DFT results

S in P3121; DFT-PBE; theoretical density: 1.565 g/cm³; average distance from each atom to its closest neighbor: 2.071 Å; lattice parameter a: 5.172 Å; lattice parameter c: 4.406 Å; average nearest-neighbor distance at the 2-coordinate S site: 2.071 Å [experimental value: S (rhombic α, Fddd): density = 2.07 g/cm³ (293 K)]
ZrSi2C3 in P63mc; DFT-PBEsol; theoretical density: 4.178 g/cm³; average distance from each atom to its closest neighbor: 1.938 Å; lattice parameter a: 3.211 Å; lattice parameter c: 16.33 Å; average nearest-neighbor distance at the 4-coordinate Zr site: 2.131 Å